Calculated properties

At the r2SCAN+D3(BJ) level, the (010) surface of monoclinic Fr$_{2}$Zn$_{2}$Te$_{3}$ (C2/m) (8.9 Å film) (remark: doubtful: the cells may differ in a second way, such as a distortion that only some of them made, so their differences needn't come from the stated change) shows an electron affinity χ of 2.3 eV.
According to mTASK, a sheet of HfSn2Se6 (P-31m) (3 layers) has an electron affinity χ of 5.2 eV.
At the MS-B86bl level, the (110) surface of monoclinic SrZrO$_{3}$ (C2/c) (11.1 Å film) shows an electron affinity χ of 1.9 eV.
According to WC, the (010) surface of monoclinic BiAs$_{3}$Se$_{6}$ (P2$_{1}$/m) (7.7 Å film) has an electron affinity χ of 4.4 eV.
According to HSE06 hybrid DFT, the point defect $\mathrm{V_{F}}^{0}$ (site 5 of 6) in a sheet of CaSb$_{2}$F$_{12}$ (30-atom cell) (remark: doubtful) has an electron affinity χ of 6.4 eV.
At the BLYP level, the (111) surface of cubic Cs$_{2}$MnBr$_{6}$ (Fm$\bar{3}$m) (12.2 Å film) shows an electron affinity χ of 4.6 eV.
At the HSE06 hybrid DFT level, a (001) film of ScAlN2 (about 8 Å thick ({100} on the underlying cubic axes), with Y for the outermost Sc) shows an electron affinity χ of 1.6 eV.
According to DFT-LDA, the (110) surface of InHBr (C2/m) (12.7 Å film) (remark: doubtful: the cells may differ in a second way, such as a distortion that only some of them made, so their differences needn't come from the stated change) has an electron affinity χ of 3.5 eV.